Computed values

When neutral H in an interstitial position in Hf$_6$PdIn$_2$ in P$\bar{6}$2m, no. 189 (27-atom supercell) is calculated with HSEsol, the D(E) averaged from about 0.4 eV below to about 0.4 eV above E$_F$ is 0.612 states/eV per atom.
We ran HSE06 on a neutral Hf-on-Zr antisite defect in HfZrIr$_4$Zn$_2$ in P4/mmm, no. 123 (32-atom supercell) (remark: doubtful) and found that its D(E) averaged from about 0.4 eV below to about 0.4 eV above E$_F$ is 0.086 states/eV per atom.